Relaxed structures from a DFT study of these cases:
- the (30-31)[1-210] symmetric tilt grain boundary in hcp Ru; pulled along its normal at 0 K with the lateral lattice held, 60-site bicrystal 2.7 Å across at its narrowest with boundaries 12 Å apart
- a perfect crystal of hcp Ru; pulled normal to (30-31) at 0 K with the lateral lattice held and no shear, in its smallest cell

They can include metastable forms, forms that only their symmetry keeps from distorting, and reference structures, such as a clean host or a free molecule. Many lattices were held, and may come from another functional. Learned potentials proposed many of the starting structures, and made any amorphous part.

A periodic cell (60 Ru atoms), relaxed in r2SCAN with the lattice held, which leaves a tensile stress of 0.3 GPa along z:
60
Lattice="2.7082 0 0 -1.3541 13.0192 0 0 0 23.4156" pbc="T T T"
Ru -0.684 11.249 0.589
Ru 2.024 0.384 0.962
Ru -0.682 7.226 1.702
Ru 2.025 2.94 1.772
Ru 0.67 9.435 1.829
Ru 0.671 5.127 2.455
Ru 0.672 11.755 2.994
Ru 0.671 1.04 3.118
Ru 0.672 7.595 3.855
Ru -0.683 9.838 4.153
Ru 0.672 3.317 4.309
Ru 2.026 5.551 4.75
Ru -0.682 12.198 5.222
Ru 2.026 1.398 5.508
Ru -0.681 8.016 6.071
Ru 0.672 10.256 6.45
Ru 2.029 3.768 6.62
Ru 0.673 6.009 7.081
Ru 0.674 12.595 7.599
Ru 0.673 1.817 7.808
Ru 0.674 8.43 8.37
Ru -0.68 10.659 8.768
Ru 0.676 4.21 8.954
Ru 2.028 6.416 9.38
Ru -0.678 12.987 9.908
Ru 2.028 2.245 9.986
Ru -0.677 8.851 10.671
Ru 0.677 11.01 11.145
Ru 2.03 4.52 11.258
Ru 0.675 6.864 11.582
Ru 2.031 1.774 12.298
Ru -0.677 12.638 12.669
Ru 2.029 5.796 13.41
Ru 0.677 3.588 13.538
Ru -0.679 10.083 13.481
Ru 0.676 7.896 14.162
Ru 0.675 1.267 14.702
Ru 0.676 11.983 14.826
Ru 0.675 5.427 15.563
Ru 2.03 3.184 15.861
Ru 0.675 9.705 16.017
Ru -0.678 7.472 16.458
Ru 2.029 0.824 16.93
Ru -0.679 11.624 17.216
Ru 2.028 5.005 17.779
Ru 0.675 2.765 18.158
Ru -0.681 9.254 18.328
Ru 0.674 7.013 18.788
Ru 0.674 0.427 19.308
Ru 0.674 11.205 19.516
Ru 0.674 4.592 20.078
Ru 2.028 2.363 20.476
Ru 0.672 8.811 20.661
Ru -0.681 6.605 21.088
Ru 2.026 0.035 21.617
Ru -0.68 10.777 21.693
Ru 2.024 4.171 22.378
Ru 0.67 2.012 22.853
Ru -0.683 8.502 22.966
Ru 0.673 6.159 23.289

A periodic cell (60 Ru atoms), relaxed in r2SCAN with the lattice held, which leaves a tensile stress of 13.1 GPa along z:
60
Lattice="2.7082 0 0 -1.3541 13.0192 0 0 0 24.1181" pbc="T T T"
Ru -0.684 11.228 0.607
Ru 2.023 0.387 0.999
Ru -0.683 7.192 1.74
Ru 2.025 2.938 1.88
Ru 0.669 9.421 1.896
Ru 0.67 5.126 2.607
Ru 0.671 11.748 3.093
Ru 0.67 1.04 3.214
Ru 0.671 7.568 3.955
Ru -0.684 9.818 4.269
Ru 0.671 3.304 4.492
Ru 2.024 5.544 4.936
Ru -0.683 12.185 5.36
Ru 2.024 1.385 5.701
Ru -0.682 7.988 6.224
Ru 0.671 10.241 6.622
Ru 2.028 3.753 6.844
Ru 0.672 5.997 7.313
Ru 0.673 12.583 7.807
Ru 0.672 1.805 8.062
Ru 0.674 8.41 8.577
Ru -0.681 10.648 8.982
Ru 0.675 4.194 9.238
Ru 2.027 6.409 9.658
Ru -0.679 12.951 10.178
Ru 2.027 2.217 10.301
Ru -0.677 8.843 10.893
Ru 0.677 11.006 11.463
Ru 2.03 4.53 11.601
Ru 0.674 6.87 11.914
Ru 2.031 1.79 12.666
Ru -0.676 12.631 13.057
Ru 2.031 5.826 13.799
Ru -0.677 10.079 13.939
Ru 0.679 3.597 13.955
Ru 0.678 7.892 14.666
Ru 0.676 1.27 15.152
Ru 0.677 11.978 15.273
Ru 0.677 5.45 16.015
Ru 2.032 3.2 16.328
Ru 0.677 9.714 16.551
Ru -0.676 7.474 16.995
Ru 2.03 0.833 17.419
Ru -0.676 11.634 17.76
Ru 2.03 5.03 18.283
Ru 0.677 2.777 18.681
Ru -0.68 9.265 18.903
Ru 0.675 7.021 19.372
Ru 0.674 0.435 19.865
Ru 0.676 11.213 20.121
Ru 0.674 4.608 20.636
Ru 2.029 2.37 21.041
Ru 0.673 8.824 21.297
Ru -0.68 6.61 21.717
Ru 2.026 0.067 22.238
Ru -0.68 10.801 22.36
Ru 2.024 4.176 22.952
Ru 0.671 2.012 23.523
Ru -0.682 8.488 23.661
Ru 0.674 6.148 23.973

A periodic cell (60 Ru atoms), relaxed in r2SCAN with the lattice held, which leaves a tensile stress of 21.2 GPa along z:
60
Lattice="2.7082 0 0 -1.3541 13.0192 0 0 0 24.8206" pbc="T T T"
Ru -0.68 11.23 0.649
Ru 2.025 0.441 1.032
Ru -0.679 7.128 1.76
Ru 0.673 9.378 1.944
Ru 2.031 2.909 2.2
Ru 0.675 5.129 2.8
Ru 0.677 11.714 3.164
Ru 0.676 0.965 3.394
Ru 0.677 7.541 4.052
Ru -0.677 9.78 4.369
Ru 0.678 3.275 4.671
Ru 2.03 5.527 5.119
Ru -0.675 12.154 5.492
Ru 2.032 1.356 5.901
Ru -0.674 7.943 6.365
Ru 0.679 10.21 6.773
Ru 2.036 3.73 7.085
Ru 0.681 5.974 7.537
Ru 0.681 12.565 7.98
Ru 0.679 1.786 8.317
Ru 0.681 8.379 8.764
Ru -0.674 10.622 9.141
Ru 0.681 4.158 9.521
Ru 2.033 6.384 9.911
Ru -0.672 12.912 10.399
Ru 2.034 2.173 10.627
Ru -0.671 8.841 11.068
Ru 0.682 11.041 11.722
Ru 2.033 4.54 11.945
Ru 0.678 6.879 12.2
Ru 2.033 1.799 13.059
Ru -0.672 12.587 13.444
Ru 2.032 5.901 14.169
Ru 0.68 3.652 14.354
Ru -0.678 10.121 14.617
Ru 0.678 7.9 15.212
Ru 0.676 1.316 15.574
Ru 0.678 12.067 15.807
Ru 0.677 5.488 16.463
Ru 2.031 3.249 16.78
Ru 0.676 9.755 17.082
Ru -0.676 7.502 17.53
Ru 2.029 0.875 17.903
Ru -0.678 11.674 18.313
Ru 2.028 5.086 18.776
Ru 0.675 2.819 19.183
Ru -0.682 9.299 19.497
Ru 0.673 7.055 19.948
Ru 0.673 0.464 20.392
Ru 0.674 11.243 20.728
Ru 0.672 4.651 21.175
Ru 2.028 2.407 21.553
Ru 0.672 8.871 21.933
Ru -0.68 6.644 22.323
Ru 2.025 0.116 22.809
Ru -0.681 10.856 23.039
Ru 2.024 4.188 23.48
Ru 0.671 1.99 24.133
Ru -0.681 8.488 24.355
Ru 0.675 6.15 24.612

A periodic cell (60 Ru atoms), relaxed in r2SCAN with the lattice held, which leaves a tensile stress of 24.8 GPa along z:
60
Lattice="2.7082 0 0 -1.3541 13.0192 0 0 0 25.523" pbc="T T T"
Ru -0.679 11.261 0.734
Ru 2.026 0.62 1.13
Ru -0.677 7.057 1.771
Ru 0.675 9.336 1.987
Ru 2.032 2.881 2.599
Ru 0.676 5.137 2.998
Ru 0.677 11.708 3.204
Ru 0.676 0.893 3.665
Ru 0.677 7.541 4.148
Ru -0.678 9.769 4.448
Ru 0.678 3.285 4.894
Ru 2.031 5.543 5.309
Ru -0.675 12.124 5.657
Ru 2.031 1.338 6.117
Ru -0.674 7.917 6.507
Ru 0.678 10.179 6.919
Ru 2.036 3.74 7.343
Ru 0.68 5.97 7.764
Ru 0.68 12.559 8.122
Ru 0.679 1.796 8.541
Ru 0.681 8.351 8.954
Ru -0.675 10.588 9.25
Ru 0.681 4.126 9.815
Ru 2.033 6.375 10.17
Ru -0.671 12.911 10.499
Ru 2.036 2.129 10.963
Ru -0.671 8.888 11.257
Ru 0.681 11.184 11.923
Ru 2.036 4.539 12.292
Ru 0.68 6.887 12.466
Ru 2.036 1.768 13.496
Ru -0.67 12.41 13.891
Ru 2.034 5.973 14.533
Ru 0.682 3.693 14.749
Ru -0.675 10.148 15.36
Ru 0.68 7.893 15.759
Ru 0.681 1.322 15.965
Ru 0.681 12.137 16.425
Ru 0.68 5.489 16.909
Ru 2.035 3.261 17.209
Ru 0.679 9.745 17.655
Ru -0.674 7.486 18.07
Ru 2.033 0.906 18.418
Ru -0.674 11.692 18.878
Ru 2.032 5.113 19.268
Ru 0.679 2.85 19.68
Ru -0.679 9.29 20.103
Ru 0.677 7.06 20.524
Ru 0.677 0.471 20.882
Ru 0.678 11.234 21.301
Ru 0.676 4.68 21.714
Ru 2.032 2.443 22.01
Ru 0.676 8.904 22.575
Ru -0.676 6.655 22.93
Ru 2.028 0.119 23.259
Ru -0.678 10.901 23.723
Ru 2.028 4.142 24.017
Ru 0.675 1.845 24.684
Ru -0.679 8.491 25.053
Ru 0.677 6.143 25.227

A periodic cell (60 Ru atoms), relaxed in r2SCAN with the lattice held, which leaves a tensile stress of 28.5 GPa along z:
60
Lattice="2.7082 0 0 -1.3541 13.0192 0 0 0 26.2255" pbc="T T T"
Ru -0.674 11.13 0.883
Ru 2.033 0.848 1.154
Ru -0.673 6.93 1.801
Ru 0.679 9.223 2.079
Ru 2.036 2.781 2.795
Ru 0.681 5.085 3.176
Ru 0.682 11.674 3.193
Ru 0.682 0.822 3.89
Ru 0.683 7.517 4.274
Ru -0.672 9.749 4.535
Ru 0.683 3.24 5.109
Ru 2.036 5.502 5.476
Ru -0.671 12.05 5.882
Ru 2.035 1.274 6.312
Ru -0.67 7.864 6.652
Ru 0.684 10.112 7.113
Ru 2.041 3.691 7.554
Ru 0.684 5.924 7.958
Ru 0.686 12.501 8.306
Ru 0.686 1.745 8.766
Ru 0.687 8.271 9.167
Ru -0.668 10.521 9.426
Ru 0.687 4.059 10.054
Ru 2.04 6.31 10.406
Ru -0.665 12.863 10.696
Ru 2.04 2.088 11.24
Ru -0.666 8.836 11.47
Ru 0.688 11.184 12.175
Ru 2.042 4.464 12.658
Ru 0.686 6.815 12.729
Ru 2.039 1.9 13.996
Ru -0.666 12.179 14.265
Ru 2.04 6.1 14.914
Ru 0.686 3.807 15.191
Ru -0.67 10.251 15.907
Ru 0.684 1.357 16.306
Ru 0.686 7.946 16.289
Ru 0.685 12.208 17.005
Ru 0.684 5.513 17.387
Ru 2.04 3.281 17.649
Ru 0.684 9.79 18.222
Ru -0.669 7.528 18.588
Ru 2.037 0.981 18.997
Ru -0.668 11.756 19.425
Ru 2.037 5.166 19.766
Ru 0.682 2.918 20.227
Ru -0.673 9.339 20.665
Ru 0.683 7.107 21.072
Ru 0.681 0.529 21.42
Ru 0.681 11.284 21.879
Ru 0.68 4.759 22.281
Ru 2.036 2.508 22.54
Ru 0.68 8.971 23.17
Ru -0.673 6.719 23.519
Ru 2.033 0.167 23.809
Ru -0.674 10.942 24.354
Ru 2.034 4.192 24.584
Ru 0.681 1.845 25.289
Ru 0.681 6.214 25.842
Ru -0.675 8.564 25.768

A periodic cell (60 Ru atoms), relaxed in r2SCAN with the lattice held, which leaves a tensile stress of 30.3 GPa along z:
60
Lattice="2.7082 0 0 -1.3541 13.0192 0 0 0 26.5767" pbc="T T T"
Ru -0.669 11.103 0.944
Ru 2.037 0.919 1.142
Ru -0.669 6.886 1.827
Ru 0.684 9.187 2.123
Ru 2.04 2.738 2.868
Ru 0.686 11.649 3.241
Ru 0.684 5.059 3.259
Ru 0.685 0.792 3.995
Ru 0.686 7.501 4.346
Ru -0.669 9.735 4.597
Ru 0.686 3.213 5.207
Ru 2.039 5.478 5.561
Ru -0.668 12.012 5.996
Ru 2.038 1.242 6.408
Ru -0.668 7.84 6.734
Ru 0.687 10.08 7.225
Ru 2.043 3.666 7.656
Ru 0.686 5.904 8.051
Ru 0.688 12.473 8.417
Ru 0.689 1.717 8.883
Ru 0.689 8.233 9.288
Ru -0.666 10.49 9.537
Ru 0.689 4.039 10.155
Ru 2.042 6.279 10.536
Ru -0.665 12.838 10.813
Ru 2.042 2.085 11.358
Ru -0.666 8.802 11.59
Ru 0.686 11.163 12.308
Ru 2.042 4.418 12.85
Ru 0.687 6.771 12.878
Ru 2.038 1.929 14.233
Ru -0.668 12.11 14.432
Ru 2.038 6.145 15.115
Ru 0.685 3.845 15.413
Ru -0.672 10.292 16.158
Ru 0.682 1.381 16.528
Ru 0.684 7.971 16.547
Ru 0.682 12.238 17.283
Ru 0.683 5.529 17.636
Ru 2.038 3.294 17.885
Ru 0.683 9.817 18.495
Ru -0.671 7.552 18.85
Ru 2.037 1.019 19.286
Ru -0.669 11.789 19.697
Ru 2.037 5.19 20.022
Ru 0.683 2.951 20.514
Ru -0.675 9.365 20.945
Ru 0.683 7.126 21.338
Ru 0.681 0.559 21.706
Ru 0.681 11.315 22.169
Ru 0.682 4.799 22.578
Ru 2.037 2.542 22.827
Ru 0.682 8.993 23.439
Ru -0.671 6.754 23.825
Ru 2.036 0.193 24.101
Ru -0.671 10.945 24.645
Ru 2.036 4.231 24.879
Ru 0.684 1.868 25.595
Ru -0.673 8.616 26.143
Ru 0.683 6.262 26.165

A periodic cell (60 Ru atoms), relaxed in r2SCAN with the lattice held, which leaves a tensile stress of 30.8 GPa along z:
60
Lattice="2.7082 0 0 -1.3541 13.0192 0 0 0 26.7524" pbc="T T T"
Ru -0.669 11.107 1.003
Ru 2.035 0.946 1.1
Ru -0.668 6.856 1.841
Ru 0.685 9.163 2.145
Ru 2.04 2.696 2.891
Ru 0.685 5.027 3.291
Ru 0.686 11.617 3.3
Ru 0.685 0.766 4.052
Ru 0.687 7.475 4.377
Ru -0.668 9.707 4.641
Ru 0.686 3.185 5.244
Ru 2.041 5.449 5.598
Ru -0.667 11.976 6.05
Ru 2.038 1.211 6.448
Ru -0.666 7.814 6.768
Ru 0.687 10.048 7.277
Ru 2.045 3.638 7.701
Ru 0.688 5.882 8.079
Ru 0.69 12.439 8.472
Ru 0.69 1.682 8.936
Ru 0.689 8.195 9.346
Ru -0.666 10.456 9.595
Ru 0.69 4.02 10.165
Ru 2.042 6.243 10.598
Ru -0.664 12.813 10.865
Ru 2.044 2.081 11.389
Ru -0.665 8.755 11.645
Ru 0.687 11.129 12.356
Ru 0.688 6.721 12.945
Ru 2.044 4.359 12.983
Ru 2.04 1.913 14.371
Ru -0.664 12.07 14.474
Ru 2.039 6.163 15.217
Ru 0.687 3.855 15.516
Ru -0.669 10.323 16.266
Ru 0.685 1.401 16.671
Ru 0.686 7.993 16.666
Ru 0.685 12.253 17.428
Ru 0.685 5.543 17.75
Ru 2.04 3.31 18.014
Ru 0.685 9.834 18.62
Ru -0.669 7.571 18.973
Ru 2.038 1.044 19.424
Ru -0.667 11.809 19.821
Ru 2.038 5.205 20.141
Ru 0.684 2.971 20.651
Ru -0.673 9.38 21.077
Ru 0.684 7.136 21.453
Ru 0.682 0.581 21.845
Ru 0.682 11.338 22.314
Ru 0.681 4.825 22.722
Ru 2.037 2.564 22.968
Ru 0.681 8.996 23.536
Ru -0.672 6.775 23.974
Ru 2.034 0.209 24.24
Ru -0.673 10.937 24.756
Ru 2.035 4.263 25.02
Ru 0.683 1.89 25.734
Ru 0.683 6.3 26.321
Ru -0.672 8.663 26.358

A periodic cell (60 Ru atoms), relaxed in PBEsol with the lattice held, which leaves a tensile stress of 0.7 GPa along z:
60
Lattice="2.6925 0 0 -1.3462 12.9438 0 0 0 23.28" pbc="T T T"
Ru -0.678 11.182 0.589
Ru 2.013 0.386 0.949
Ru -0.677 7.186 1.691
Ru 2.015 2.924 1.752
Ru 0.668 9.376 1.82
Ru 0.669 5.099 2.431
Ru 0.67 11.687 2.966
Ru 0.669 1.03 3.097
Ru 0.67 7.553 3.83
Ru -0.677 9.782 4.127
Ru 0.67 3.3 4.274
Ru 2.016 5.52 4.718
Ru -0.676 12.128 5.19
Ru 2.016 1.391 5.469
Ru -0.675 7.97 6.034
Ru 0.67 10.197 6.41
Ru 2.019 3.747 6.576
Ru 0.671 5.975 7.036
Ru 0.672 12.523 7.549
Ru 0.671 1.806 7.754
Ru 0.672 8.379 8.319
Ru -0.675 10.596 8.717
Ru 0.673 4.184 8.894
Ru 2.018 6.378 9.324
Ru -0.672 12.916 9.85
Ru 2.019 2.231 9.918
Ru -0.672 8.796 10.612
Ru 0.674 10.946 11.074
Ru 2.019 4.481 11.192
Ru 0.672 6.816 11.512
Ru 2.019 1.762 12.228
Ru -0.672 12.559 12.59
Ru 2.018 5.759 13.33
Ru -0.674 10.021 13.391
Ru 0.674 3.568 13.459
Ru 0.672 7.846 14.071
Ru 0.671 1.258 14.606
Ru 0.672 11.915 14.737
Ru 0.671 5.393 15.47
Ru 2.018 3.164 15.767
Ru 0.671 9.645 15.914
Ru -0.675 7.425 16.359
Ru 2.017 0.817 16.83
Ru -0.675 11.554 17.109
Ru 2.016 4.976 17.674
Ru 0.671 2.749 18.05
Ru -0.678 9.199 18.216
Ru 0.67 6.971 18.676
Ru 0.669 0.423 19.189
Ru 0.67 11.14 19.394
Ru 0.669 4.567 19.959
Ru 2.016 2.35 20.357
Ru 0.668 8.761 20.535
Ru -0.677 6.568 20.964
Ru 2.013 0.03 21.489
Ru -0.678 10.715 21.558
Ru 2.013 4.15 22.252
Ru 0.667 2 22.714
Ru -0.678 8.464 22.832
Ru 0.669 6.129 23.152

A periodic cell (60 Ru atoms), relaxed in PBEsol with the lattice held, which leaves a tensile stress of 14.0 GPa along z:
60
Lattice="2.6925 0 0 -1.3462 12.9438 0 0 0 23.9784" pbc="T T T"
Ru -0.686 11.172 0.606
Ru 2.006 0.398 0.989
Ru -0.684 7.164 1.731
Ru 2.008 2.936 1.848
Ru 0.66 9.375 1.886
Ru 0.661 5.109 2.583
Ru 0.662 11.691 3.064
Ru 0.661 1.045 3.191
Ru 0.662 7.535 3.931
Ru -0.685 9.772 4.243
Ru 0.662 3.298 4.458
Ru 2.007 5.524 4.906
Ru -0.684 12.124 5.329
Ru 2.008 1.387 5.661
Ru -0.683 7.952 6.187
Ru 0.662 10.19 6.582
Ru 2.011 3.741 6.799
Ru 0.663 5.972 7.268
Ru 0.664 12.519 7.756
Ru 0.663 1.802 8.008
Ru 0.665 8.368 8.527
Ru -0.682 10.594 8.932
Ru 0.665 4.177 9.179
Ru 2.01 6.38 9.604
Ru -0.68 12.888 10.122
Ru 2.01 2.213 10.232
Ru -0.678 8.795 10.836
Ru 0.668 10.947 11.393
Ru 2.012 4.499 11.534
Ru 0.664 6.831 11.847
Ru 2.014 1.783 12.595
Ru -0.677 12.556 12.977
Ru 2.013 5.791 13.72
Ru -0.679 10.019 13.839
Ru 0.669 3.58 13.875
Ru 0.668 7.846 14.572
Ru 0.667 1.264 15.053
Ru 0.668 11.911 15.181
Ru 0.667 5.419 15.92
Ru 2.014 3.182 16.232
Ru 0.667 9.657 16.447
Ru -0.678 7.431 16.895
Ru 2.013 0.83 17.318
Ru -0.679 11.567 17.65
Ru 2.012 5.002 18.176
Ru 0.667 2.764 18.572
Ru -0.682 9.213 18.789
Ru 0.665 6.982 19.257
Ru 0.664 0.436 19.745
Ru 0.665 11.152 19.998
Ru 0.664 4.586 20.517
Ru 2.011 2.36 20.922
Ru 0.663 8.776 21.168
Ru -0.682 6.574 21.594
Ru 2.008 0.066 22.112
Ru -0.682 10.741 22.221
Ru 2.007 4.16 22.825
Ru 0.661 2.007 23.382
Ru -0.684 8.456 23.524
Ru 0.664 6.123 23.837

A periodic cell (60 Ru atoms), relaxed in PBEsol with the lattice held, which leaves a tensile stress of 22.9 GPa along z:
60
Lattice="2.6925 0 0 -1.3462 12.9438 0 0 0 24.6768" pbc="T T T"
Ru -0.685 11.155 0.646
Ru 2.006 0.426 1.022
Ru -0.684 7.095 1.754
Ru 0.66 9.324 1.94
Ru 2.01 2.896 2.126
Ru 0.662 5.096 2.766
Ru 0.663 11.65 3.14
Ru 0.663 0.972 3.351
Ru 0.663 7.497 4.028
Ru -0.684 9.728 4.347
Ru 0.664 3.257 4.635
Ru 2.009 5.494 5.086
Ru -0.681 12.087 5.461
Ru 2.01 1.351 5.86
Ru -0.68 7.901 6.33
Ru 0.664 10.153 6.737
Ru 2.013 3.708 7.035
Ru 0.666 5.941 7.489
Ru 0.666 12.491 7.937
Ru 0.665 1.773 8.266
Ru 0.667 8.331 8.716
Ru -0.68 10.564 9.107
Ru 0.667 4.137 9.457
Ru 2.012 6.35 9.857
Ru -0.678 12.839 10.361
Ru 2.013 2.167 10.553
Ru -0.676 8.781 11.018
Ru 0.669 10.958 11.673
Ru 2.013 4.501 11.877
Ru 0.665 6.831 12.139
Ru 2.014 1.796 12.984
Ru -0.676 12.525 13.361
Ru 2.013 5.856 14.093
Ru 0.669 3.626 14.279
Ru -0.68 10.054 14.46
Ru 0.667 7.855 15.104
Ru 0.666 1.3 15.479
Ru 0.667 11.977 15.688
Ru 0.666 5.454 16.367
Ru 2.013 3.223 16.685
Ru 0.665 9.693 16.974
Ru -0.68 7.456 17.424
Ru 2.011 0.863 17.799
Ru -0.68 11.599 18.198
Ru 2.01 5.049 18.668
Ru 0.666 2.797 19.075
Ru -0.685 9.243 19.374
Ru 0.663 7.01 19.828
Ru 0.663 0.459 20.276
Ru 0.664 11.178 20.604
Ru 0.663 4.619 21.053
Ru 2.01 2.387 21.444
Ru 0.662 8.814 21.796
Ru -0.683 6.6 22.194
Ru 2.007 0.111 22.698
Ru -0.684 10.783 22.893
Ru 2.006 4.169 23.355
Ru 0.661 1.992 24.01
Ru -0.684 8.449 24.215
Ru 0.664 6.119 24.476

A periodic cell (60 Ru atoms), relaxed in PBEsol with the lattice held, which leaves a tensile stress of 26.6 GPa along z:
60
Lattice="2.6925 0 0 -1.3462 12.9438 0 0 0 25.3752" pbc="T T T"
Ru -0.684 11.189 0.719
Ru 2.006 0.577 1.108
Ru -0.683 7.021 1.764
Ru 0.662 9.28 1.976
Ru 2.012 2.865 2.546
Ru 0.664 5.102 2.968
Ru 0.665 11.631 3.185
Ru 0.664 0.89 3.615
Ru 0.665 7.489 4.12
Ru -0.682 9.708 4.426
Ru 0.666 3.258 4.849
Ru 2.011 5.503 5.274
Ru -0.68 12.054 5.614
Ru 2.011 1.327 6.07
Ru -0.679 7.869 6.466
Ru 0.666 10.119 6.875
Ru 2.015 3.709 7.289
Ru 0.667 5.931 7.709
Ru 0.668 12.48 8.076
Ru 0.667 1.775 8.491
Ru 0.668 8.3 8.896
Ru -0.68 10.526 9.209
Ru 0.669 4.103 9.74
Ru 2.012 6.335 10.107
Ru -0.677 12.831 10.459
Ru 2.015 2.123 10.877
Ru -0.676 8.817 11.191
Ru 0.668 11.083 11.853
Ru 2.014 4.495 12.22
Ru 0.666 6.833 12.397
Ru 2.013 1.753 13.41
Ru -0.677 12.357 13.798
Ru 2.012 5.921 14.452
Ru 0.668 3.663 14.665
Ru -0.682 10.077 15.24
Ru 0.666 7.839 15.658
Ru 0.665 1.309 15.871
Ru 0.666 12.052 16.308
Ru 0.665 5.451 16.809
Ru 2.012 3.232 17.115
Ru 0.663 9.682 17.54
Ru -0.681 7.437 17.964
Ru 2.01 0.887 18.307
Ru -0.681 11.614 18.761
Ru 2.009 5.071 19.156
Ru 0.664 2.821 19.566
Ru -0.686 9.232 19.98
Ru 0.662 7.009 20.399
Ru 0.662 0.46 20.767
Ru 0.663 11.166 21.182
Ru 0.661 4.64 21.586
Ru 2.009 2.413 21.902
Ru 0.661 8.836 22.429
Ru -0.683 6.604 22.797
Ru 2.006 0.109 23.153
Ru -0.686 10.816 23.565
Ru 2.005 4.125 23.88
Ru 0.661 1.862 24.542
Ru -0.685 8.444 24.907
Ru 0.663 6.107 25.087

A periodic cell (60 Ru atoms), relaxed in PBEsol with the lattice held, which leaves a tensile stress of 30.3 GPa along z:
60
Lattice="2.6925 0 0 -1.3462 12.9438 0 0 0 26.0736" pbc="T T T"
Ru -0.68 11.102 0.86
Ru 2.011 0.753 1.18
Ru -0.679 6.912 1.791
Ru 0.666 9.185 2.06
Ru 2.015 2.794 2.772
Ru 0.667 5.063 3.15
Ru 0.668 11.607 3.187
Ru 0.668 0.829 3.833
Ru 0.668 7.471 4.24
Ru -0.679 9.692 4.515
Ru 0.669 3.227 5.062
Ru 2.015 5.479 5.446
Ru -0.676 11.997 5.822
Ru 2.014 1.279 6.267
Ru -0.676 7.831 6.614
Ru 0.67 10.068 7.058
Ru 2.019 3.678 7.508
Ru 0.671 5.899 7.907
Ru 0.671 12.438 8.253
Ru 0.671 1.74 8.71
Ru 0.673 8.24 9.106
Ru -0.675 10.474 9.375
Ru 0.673 4.052 9.981
Ru 2.018 6.292 10.349
Ru -0.673 12.796 10.632
Ru 2.019 2.088 11.155
Ru -0.673 8.802 11.408
Ru 0.672 11.136 12.117
Ru 2.019 4.433 12.586
Ru 0.671 6.775 12.655
Ru 2.016 1.838 13.897
Ru -0.673 12.187 14.216
Ru 2.016 6.028 14.828
Ru 0.671 3.755 15.096
Ru -0.678 10.146 15.808
Ru 0.669 1.332 16.224
Ru 0.67 7.876 16.187
Ru 0.669 12.111 16.87
Ru 0.669 5.468 17.277
Ru 2.016 3.248 17.552
Ru 0.668 9.713 18.099
Ru -0.678 7.461 18.482
Ru 2.013 0.943 18.859
Ru -0.676 11.661 19.304
Ru 2.013 5.109 19.651
Ru 0.667 2.872 20.096
Ru -0.682 9.261 20.544
Ru 0.667 7.04 20.944
Ru 0.666 0.502 21.29
Ru 0.666 11.199 21.747
Ru 0.665 4.699 22.144
Ru 2.012 2.466 22.413
Ru 0.664 8.888 23.018
Ru -0.681 6.648 23.386
Ru 2.01 0.144 23.67
Ru -0.681 10.851 24.192
Ru 2.01 4.138 24.445
Ru 0.666 1.805 25.154
Ru -0.683 8.507 25.622
Ru 0.665 6.164 25.692

A periodic cell (60 Ru atoms), relaxed in PBEsol with the lattice held, which leaves a tensile stress of 33.1 GPa along z:
60
Lattice="2.6925 0 0 -1.3462 12.9438 0 0 0 26.772" pbc="T T T"
Ru -0.677 11.093 1.007
Ru 2.011 0.84 1.167
Ru -0.677 6.842 1.84
Ru 0.669 9.127 2.139
Ru 2.018 2.719 2.913
Ru 0.67 5.023 3.301
Ru 0.67 11.573 3.287
Ru 0.671 0.778 4.03
Ru 0.671 7.454 4.366
Ru -0.676 9.677 4.638
Ru 0.671 3.184 5.223
Ru 2.017 5.443 5.598
Ru -0.675 11.938 6.037
Ru 2.015 1.23 6.438
Ru -0.675 7.8 6.751
Ru 0.671 10.017 7.266
Ru 2.02 3.647 7.697
Ru 0.672 5.884 8.052
Ru 0.672 12.388 8.454
Ru 0.673 1.688 8.921
Ru 0.673 8.169 9.342
Ru -0.674 10.419 9.584
Ru 0.673 4.034 10.104
Ru 2.018 6.234 10.602
Ru -0.673 12.76 10.846
Ru 2.019 2.098 11.333
Ru -0.674 8.736 11.633
Ru 0.671 11.126 12.377
Ru 0.671 6.658 12.935
Ru 2.019 4.312 13.037
Ru 2.015 1.835 14.408
Ru -0.673 12.088 14.544
Ru 2.015 6.092 15.231
Ru 0.669 3.807 15.531
Ru -0.679 10.22 16.303
Ru 0.668 1.363 16.688
Ru 0.668 7.914 16.692
Ru 0.668 12.156 17.427
Ru 0.668 5.482 17.757
Ru 2.015 3.259 18.035
Ru 0.668 9.75 18.617
Ru -0.678 7.493 18.99
Ru 2.014 0.998 19.431
Ru -0.677 11.705 19.83
Ru 2.014 5.137 20.145
Ru 0.667 2.919 20.658
Ru -0.681 9.289 21.089
Ru 0.667 7.054 21.447
Ru 0.666 0.546 21.847
Ru 0.666 11.246 22.315
Ru 0.665 4.765 22.731
Ru 2.013 2.516 22.974
Ru 0.666 8.902 23.504
Ru -0.68 6.699 23.991
Ru 2.011 0.177 24.239
Ru -0.68 10.84 24.729
Ru 2.013 4.197 25.024
Ru 0.668 1.807 25.771
Ru 0.667 6.268 26.322
Ru -0.68 8.615 26.408
